a film of ScAl$_{3}$(110) (Pm$\bar{3}$m) on Gd$_{2}$BiO$_{2}$(101) (I4/mmm) was studied in r²SCAN+rVV10, where its work of separation (WoS) equals 1.39 J m⁻², its d$_{min}$ (film–substrate) equals 1.89 Å and its work function difference (ScAl$_{3}$ minus Gd$_{2}$BiO$_{2}$) equals -0.324 eV.
Within r²SCAN+rVV10, a film of Pt(111) (Fm$\bar{3}$m) on Ca$_{3}$VN$_{3}$(010) (Cmcm) (remark: this method failed a lab check: work of separation) is found to have a work of separation (WoS) of 2.11 J m⁻².
Within r²SCAN+rVV10, the BaO(001)–Ag(001) interface (remark: this method failed a lab check: a work of adhesion's change between two substrates) is found to have an interfacial cleavage energy of 0.650 J m⁻², a work of adhesion (limited to the metal's work of cohesion) of 0.652 J m⁻² and a contact angle of 120 degrees.
a film of GaAs(110) (F$\bar{4}$3m) on CdS(110) (F$\bar{4}$3m) was studied in r²SCAN+rVV10, where its work of separation (WoS) equals 1.37 J m⁻², its d$_{min}$ (film–substrate) equals 2.35 Å and its interface dipole barrier equals -0.0504 eV.
a film of TiGe$_{2}$(111) (Fddd) on TiSi$_{2}$(111) (Fddd) was studied in r²SCAN+rVV10, where its work of separation (WoS) equals 3.25 J m⁻², its d$_{min}$ (film–substrate) equals 2.53 Å and its work function difference (TiGe$_{2}$ minus TiSi$_{2}$) equals -0.118 eV.
Within r²SCAN+rVV10, a film of MnGa(001) (P4/mmm) on NiAl(110) (Pm$\bar{3}$m) is found to have a work of separation (WoS) of 3.32 J m⁻² and a d$_{min}$ (film–substrate) of 2.41 Å.
a film of TiRu(100) (Pm$\bar{3}$m) on Lu$_{2}$Ti$_{2}$O$_{7}$(100) (Fd$\bar{3}$m) was studied in r²SCAN+rVV10 (remark: this method failed a lab check: work of separation), where its work of separation (WoS) equals 2.09 J m⁻².
Within r²SCAN+rVV10, a film of AlP(110) (F$\bar{4}$3m) on TlBr(110) (Pm$\bar{3}$m), lattice match 2 is found to have a work of separation (WoS) of 0.838 J m⁻², a d$_{min}$ (film–substrate) of 2.45 Å and an interface dipole barrier of 1.04 eV.
Within r²SCAN+rVV10, a film of Pt(111) (Fm$\bar{3}$m) on CdS(0001)A (P6$_{3}$mc) (remark: this method failed a lab check: work of separation) is found to have a work of separation (WoS) of 2.01 J m⁻².
a film of RbF(100) (Fm$\bar{3}$m) on ScF$_{3}$(100) (Pm$\bar{3}$m) was studied in r²SCAN+rVV10, where its work of separation (WoS) equals 0.872 J m⁻², its d$_{min}$ (film–substrate) equals 1.94 Å and its interface dipole barrier equals -2.13 eV.
a film of TbAs(100) (Fm$\bar{3}$m) on Cu$_{2}$S(101) (P4$_{3}$2$_{1}$2) was studied in r²SCAN+rVV10 (remark: this method failed a lab check: work of separation), where its work of separation (WoS) equals 1.17 J m⁻².
Within r²SCAN+rVV10, a film of Al(100) (Fm$\bar{3}$m) on NbC(100) (Fm$\bar{3}$m), lattice match 2 is found to have a work of separation (WoS) of 1.66 J m⁻², a d$_{min}$ (film–substrate) of 2.02 Å and a work function difference (Al minus NbC) of 0.567 eV.
Within r²SCAN+rVV10, a film of CaSe(100) (Fm$\bar{3}$m) on KTbS$_{2}$(10$\bar{1}$4) (R$\bar{3}$m) is found to have a work of separation (WoS) of 1.05 J m⁻², a d$_{min}$ (film–substrate) of 2.82 Å and an interface dipole barrier of 0.288 eV.
Within r²SCAN+rVV10, P-4m2 InGaAs2(100) [zincblende (110)] on I-42d CuInSe2(110) is found to have a work of separation (WoS) of 1.27 J m⁻², a d$_{min}$ (film–substrate) of 2.35 Å and an interface dipole barrier of -0.313 eV.
a film of HoS(100) (Fm$\bar{3}$m) on ZrIr$_{3}$(100) (Pm$\bar{3}$m) was studied in r²SCAN+rVV10, where its work of separation (WoS) equals 3.51 J m⁻², its d$_{min}$ (film–substrate) equals 2.89 Å and its work function difference (HoS minus ZrIr$_{3}$) equals -2.78 eV.
Within r²SCAN+rVV10, a film of Ti$_{5}$Si$_{4}$(001) (P4$_{1}$2$_{1}$2) on SrMg(100) (Pm$\bar{3}$m) is found to have a work of separation (WoS) of 2.30 J m⁻², a d$_{min}$ (film–substrate) of 2.60 Å and a work function difference (Ti$_{5}$Si$_{4}$ minus SrMg) of 0.990 eV.
Within r²SCAN+rVV10, I4/m Ti5Te4(110) on P4/nmm ZrS(001) is found to have a work of separation (WoS) of 0.738 J m⁻², a d$_{min}$ (film–substrate) of 2.54 Å and a work function difference (Ti$_{5}$Te$_{4}$ minus ZrS) of 0.361 eV.
Within r²SCAN+rVV10, a film of Ni$_{3}$P(110) (I$\bar{4}$) on Ge$_{2}$Sb$_{2}$Te$_{5}$(0001) (P$\bar{3}$m1) (remark: this method failed a lab check: work of separation) is found to have a work of separation (WoS) of 0.952 J m⁻².
Within r²SCAN+rVV10, a film of Bi$_{2}$TeO$_{5}$(100) (Aem2) on WS$_{2}$(0001) (P6$_{3}$/mmc) is found to have a work of separation (WoS) of 0.351 J m⁻², a d$_{min}$ (film–substrate) of 3.21 Å and an interface dipole barrier of 0.0384 eV.
F-43m AlSb(110) on Pnma GdGaO3(001), fit 2 was studied in r²SCAN+rVV10, where its work of separation (WoS) equals 1.42 J m⁻², its d$_{min}$ (film–substrate) equals 1.74 Å and its interface dipole barrier equals 0.699 eV.
Within r²SCAN+rVV10, a film of SnSe$_{2}$(0001) (P$\bar{3}$m1) on Ta$_{2}$O$_{5}$(110) (C2/c) is found to have a work of separation (WoS) of 0.436 J m⁻², a d$_{min}$ (film–substrate) of 2.83 Å and an interface dipole barrier of -0.847 eV.
a film of ZrAl$_{3}$(101) (I4/mmm) on W(110) (Im$\bar{3}$m), lattice match 3 was studied in r²SCAN+rVV10, where its work of separation (WoS) equals 4.18 J m⁻², its d$_{min}$ (film–substrate) equals 2.46 Å and its work function difference (ZrAl$_{3}$ minus W) equals -0.773 eV.
Im-3m Li(110) on P63/mmc Co(10-10), fit 4 was studied in r²SCAN+rVV10, where its work of separation (WoS) equals 2.27 J m⁻², its d$_{min}$ (film–substrate) equals 2.46 Å and its work function difference (Li minus Co) equals -1.51 eV.
Within r²SCAN+rVV10, a film of TiC(100) (Fm$\bar{3}$m) on La$_{2}$GeI$_{2}$(0001) (R$\bar{3}$m) (remark: this method failed a lab check: work of separation) is found to have a work of separation (WoS) of 0.290 J m⁻².
Pm-3m YAg(110) on F-43m HfPdSn(110) was studied in r²SCAN+rVV10 (remark: this method failed a lab check: work of separation), where its work of separation (WoS) equals 2.71 J m⁻².
a film of PrPt$_{2}$(111) (Fd$\bar{3}$m) on InSe(0001) (P6$_{3}$/mmc) was studied in r²SCAN+rVV10 (remark: this method failed a lab check: work of separation), where its work of separation (WoS) equals 1.48 J m⁻².
Cmcm ZrSi2(001) on Pnma Ni2Si(001) was studied in r²SCAN+rVV10, where its work of separation (WoS) equals 3.65 J m⁻², its d$_{min}$ (film–substrate) equals 2.22 Å and its work function difference (ZrSi$_{2}$ minus Ni$_{2}$Si) equals -0.333 eV.
a film of Li$_{3}$NbO$_{4}$(110) (I$\bar{4}$3m) on BaZnF$_{4}$(010) (Cmc2$_{1}$) was studied in r²SCAN+rVV10, where its work of separation (WoS) equals 0.806 J m⁻², its d$_{min}$ (film–substrate) equals 1.83 Å and its interface dipole barrier equals 0.352 eV.
Within r²SCAN+rVV10, Pm-3m RuAl(111) on C2/c YNbO4(22-1) (remark: this method failed a lab check: work of separation) is found to have a work of separation (WoS) of 1.55 J m⁻².
Within r²SCAN+rVV10, Fm-3m Ac(100) on Pa-3 CoS2(100) is found to have a work of separation (WoS) of 2.88 J m⁻², a d$_{min}$ (film–substrate) of 2.75 Å and a work function difference (Ac minus CoS$_{2}$) of -2.02 eV.
Within r²SCAN+rVV10, a film of SiGe(110) (F$\bar{4}$3m) on MgV$_{2}$O$_{6}$(001) (C2/m) is found to have a work of separation (WoS) of 0.860 J m⁻², a d$_{min}$ (film–substrate) of 1.71 Å and an interface dipole barrier of 0.357 eV.
Within r²SCAN+rVV10, a film of TaAs$_{2}$(20$\bar{1}$) (C2/m) on ScPd$_{3}$(110) (Pm$\bar{3}$m) is found to have a work of separation (WoS) of 2.74 J m⁻², a d$_{min}$ (film–substrate) of 2.32 Å and a work function difference (TaAs$_{2}$ minus ScPd$_{3}$) of 0.887 eV.